{"compound": "RbBaBO3", "space_group": "C2/m", "method": "r²SCAN", "average distance from the Rb site to its 6 nearest neighbors [angstrom]": 2.774}